First-principles data

Compound  System  Theory  Remark  E(+5/+3) − EV, with EV of amorphous InGaZn₄O₇ [eV]  Energy from the +5/+3 transition level up to the amorphous InGaZn₄O₇ CBM [eV]  E(+5/+3) − EV, with EV of amorphous HfO₂ [eV]  Energy from the +5/+3 transition level up to the amorphous HfO₂ CBM [eV]
Ag interstitial near the amorphous HfO₂/amorphous InGaZn₄O₇ interface  3.7 Å from interface 2 on the a-InGaZn₄O₇ side, q = +5: 4 O neighbours, q = +1: 3 O + 3 Zn neighbours  HSE06  one site in one model; the glass itself may hold the carrier; includes a wider rearrangement of the stack; involves a charge at which the stack's own anions bond to each other; the defect moves or rebonds away from this site; not converged with the cell's size; its depth differs with its charge  0.85  1.63  0.87  4.68